A surface Ni atom (bonded to 4 Si, and to 2 Si of the adsorbate; 0.2 Å above the adsorbate-free surface's top heavy atom) beside reacted Si2H6 (split into H4Si2 (on Ni) and 2 × H (on Si)) on bare NiSi(010), in the setting Pnma, whose b is the shortest axis (coverage 0.89 per nm²) was studied in PBEsol ΔSCF on r2SCAN+rVV10 geometries (remark: its lab check passed, but had no case like this; the thin slab distorts; the surface is metastable, as it has a lower form; its calibration, in a metal, may not carry over; other products may be lower), where its Ni 2p3/2 core-electron binding energy (CEBE) from EF on a scale anchored to one measured line equals 853.56 eV.
A surface Ni atom (bonded to 6 Al and 4 Ni, and to B of the adsorbate; 0.2 Å below the adsorbate-free surface's top heavy atom) beside intact adsorbed BH3 on clean NiAl(110) (θ = 1.08 nm⁻²) was studied in PBEsol ΔSCF on r2SCAN+rVV10 geometries (remark: its lab check passed, but had no case like this), where its Ni 2p3/2 core-electron binding energy (CEBE) from EF on a scale anchored to one measured line equals 852.76 eV and its Ni 2p3/2 relative binding energy (substrate line set to zero) equals -0.11 eV.